| Formula | Space group | Functional | Formation energy [eV per atom] |
|---|---|---|---|
| Ti2ZnN | R-3m | optB88-vdW | -1.1 |
| TaTiGe2Si2 | Amm2, #38 | r²SCAN | -0.2 |